rev-vdW-DF2 predicts that IrO(acac) adsorbed on Ir(211) (acac: acetylacetonate) (remark: this method missed its lab check) has a formation energy (reference phases: Ir(s), CH4(g), H2O(g), H2(g)) of 4.05 eV.

LAK predicts that La2C3 (space group I-43d) (r2SCAN structure) has a ρ₀λ product (constant mean free path approximation) of 51.1 ×10⁻¹⁶ Ω m².